Computed values

MeNH2 adsorbed on amorphous SiO2 with 4.1 OH per nm², non-dissociative adsorption, θ = 0.69 nm⁻² by CCSD(T)-corrected RPA+rSE//r2SCAN+rVV10 (remark: this method missed its lab check; one small patch, and a learned potential made the glass; the surface is metastable, as it has a lower form) -> adsorption energy (negative if bound) -0.89 eV
amorphous InGaZnO4 of low density (5.24 g/cm³), Ga atom (bonded to 4 O at 1.80 to 1.89 Å), defect-free, quenched sample 5 by LAK on r2SCAN geometries (remark: such values missed their lab check; a learned potential made the glass) -> nuclear quadrupole coupling constant C_Q of ⁷¹Ga -14.7 MHz